compound	symmetry	system	method	density of states within about 0.4 eV of the Fermi energy [states/eV per atom]
monoclinic PtPdSi	Pm, no. 6	Si-site Ge (site 3 of 3), substituted fraction x = 1/12	OFR2	0.222